Relaxed structures from a DFT study of a free-standing (011) film of 6 cation layers cut from polar orthorhombic (Pca21) HfO2; polar axis c, bare

They can include metastable forms, forms that only their symmetry keeps from distorting, and reference structures, such as a clean host or a free molecule. Many lattices were held, and may come from another functional. Learned potentials proposed many of the starting structures, and made any amorphous part.

A film (12 Hf and 24 O atoms), relaxed in r2SCAN+rVV10:
36
Lattice="5.2247 0 0 0 7.1084 0 0 0 24.2" pbc="T T F"
O 4.85 1.445 7.025
O 1.31 5.111 7.551
O 1.985 2.095 7.783
O 4.059 5.011 7.829
Hf 5.215 6.75 7.767
Hf 0.299 3.176 7.88
Hf 2.586 5.345 9.188
O 3.911 0.013 9.274
O 1.296 7.038 9.313
O 4.366 2.822 9.534
Hf 2.581 1.685 9.609
O 1.608 3.579 9.706
O 3.868 5.165 10.927
Hf 5.087 6.999 11.224
O 0.974 1.65 11.335
Hf 0.145 3.667 11.284
O 1.274 5.455 11.277
O 3.45 1.084 11.469
O 3.989 3.367 12.783
Hf 2.762 5.284 12.849
O 1.37 3.617 12.997
Hf 2.421 1.795 13.061
O 4.522 6.395 13.109
O 1.804 6.962 13.486
O 3.804 1.529 14.527
Hf 4.987 3.418 14.789
O 3.255 4.665 14.789
O 1.237 1.891 14.87
Hf 0.082 0.028 15.064
O 0.685 5.156 15.301
Hf 2.722 1.722 16.394
Hf 2.366 5.316 16.441
O 3.848 6.854 16.449
O 4.489 2.726 16.533
O 1.404 0.071 16.684
O 2.093 3.498 17.175
